DFT results

## a Ga vacancy near the interface of SiO2 on the polar faces of Al0.25Ga0.75N, 5.8 Å into the Al0.25Ga0.75N from interface 1, the metal face, (0001), of Al0.25Ga0.75N against SiO2, at a site bonded to 4 N
DFT-HSE06 results
remark: one site in one model; the defect moves or rebonds away from this site; not converged with the cell's size; an unsure charge correction; this method missed its lab check
optical (vertical) defect level for charge +4 → +3, referenced to the valence band edge of Al0.25Ga0.75N: 0.99 eV
Franck-Condon relaxation energy in charge state +3 after the vertical transition from +4: 0.70 eV
optical (vertical) defect level for charge +3 → +4, referenced to the valence band edge of Al0.25Ga0.75N: -0.38 eV
Franck-Condon relaxation energy in charge state +4 after the vertical transition from +3: 0.67 eV
mass-weighted distortion ΔQ (+4/+3): 2.5 amu^½ Å

## H_i near the Si3N4/Al0.25Ga0.75N interfaces (polar faces of Al0.25Ga0.75N), 2.0 Å into the amorphous Si3N4 from interface 2, the N face, (000-1), of Al0.25Ga0.75N against Si3N4, bonded to 1 N at charge +1, bonded to 1 N at charge -1
DFT-HSE06 results
remark: one site in one model; a metastable level; the defect moves or rebonds away from this site; the H stays a proton, with its electrons on the stack's own atoms; this method missed its lab check; includes rebonding
optical (vertical) defect level for charge 0 → +1, referenced to the valence band edge of Al0.25Ga0.75N: 2.18 eV
Franck-Condon relaxation energy in charge state +1 after the vertical transition from 0: 1.41 eV
mass-weighted distortion ΔQ (+1/0): 3.1 amu^½ Å